NiCo3 (Pm-3m, #221) was studied in PBEsol+DMFT at 600 K with a fixed double counting, paramagnetic, where its paramagnetic DMFT band gap equals 0.0 eV, its m*/m_DFT from DMFT equals 2.34, its Sommerfeld coefficient γ per formula unit from DMFT equals 72.9 mJ/(mol K²), its largest single-axis instantaneous local moment from dynamical mean-field theory equals 1.64 Bohr magnetons and its max. long-lived local moment mz (DMFT, PM phase) equals 0.88 Bohr magnetons.

L12 PtNi3 was studied in r²SCAN+DMFT at 600 K with a fixed double counting, paramagnetic, where its paramagnetic DMFT band gap equals 0.0 eV, its largest single-axis instantaneous local moment from dynamical mean-field theory equals 1.03 Bohr magnetons and its max. long-lived local moment mz (DMFT, PM phase) equals 0.30 Bohr magnetons.